Simulation summary

## interstitial O near the interface of HfO2/SiO2 on Si(110), 3.5 Å into the amorphous HfO2 from interface 3, the second interface of SiO2 with HfO2, bonded to 1 Hf + 1 Si at charge 0, bonded to 2 Hf + 1 Si at charge -2
HISS results
remark: one site in one model; shallow levels aren't counted; the defect moves or rebonds away from this site; its depth differs with its charge
equilibrium charge state at E_F = E_VBM of Si: 0.00 e
q at E_F = E_CBM of Si: -2 e